Simulation summary

With r²SCAN, we obtain for hexagonal La2AuAgSi2 [P-6m2] a volume of 23 Å³/atom.